PET-OMAD-S (machine-learned potential) run on Ti2PBr in P-6m2, +2% biaxial strain in the (0001) plane finished: atomic volume = 16.6 Å³/atom
SevenNet-l3i5+D3(BJ) (machine-learned potential) run on In4TeSe2S in P3m1 finished: atomic volume = 30.4 Å³/atom